Computed values

At the r2SCAN on r2SCAN+rVV10 geometries level, a C atom (in C2H6InO3; bonded to 2 H, O and In) of the adsorbed product of the step O-InMe2* + O3 → O-InMe(CH2-OOOH)* (earlier: InMe3 binds at O-H and loses Me as CH4) on low-cristobalite SiO₂ (101) facet terminated by single silanols at 4.9/nm² (surface concentration Γ = 0.61 nm⁻²) (remark: the product may have lower forms) shows a C Bader charge (ground state) of 0.08 e, a Bader atomic charge q(C) in the core-hole final state, hole charge counted of -0.63 e and a Bader electrons gained by the adsorbate upon core-hole creation (overestimates the charge transfer) of 0.12.